DFT results

Zn4CdMg2O7 [Cm, #8], neutral cadmium self-interstitial (Cd_i), simulation box of 28 atoms by DFT-HSE06 → calculated maximum gap around the Fermi energy 2.261 eV, calculated occupied-unoccupied gap 2.261 eV
SbAlTe3(100) slab [P-1, #2], t_film = 8.1 Å by DFT-HSE06 (remark: doubtful: it includes the strain energy of another functional's geometry) → surface energy γ 0.05 J m-2